First-principles data

isolated La⁰–Pb⁰ atom pair, lowest electronic state found, classical scattering by the repulsive part of the potential, by centre-of-mass energy | scalar-relativistic MP2 (remark: not checked against measurements; less sure, as one determinant describes the pair poorly) | cross section for momentum transfer at an energy of 100 eV: 6.50 Å² | cross section for momentum transfer at an energy of 300 eV: 4.13 Å² | cross section for momentum transfer at an energy of 1000 eV: 2.38 Å² | cross section for momentum transfer at an energy of 3000 eV: 1.33 Å²
isolated Os⁰–Hg⁰ atom pair, lowest electronic state found, classical scattering by the repulsive part of the potential, by centre-of-mass energy | scalar-relativistic CCSD(T) (remark: not checked against measurements; less sure, as one determinant describes the pair poorly) | cross section for momentum transfer at an energy of 100 eV: 5.85 Å² | cross section for momentum transfer at an energy of 300 eV: 3.84 Å²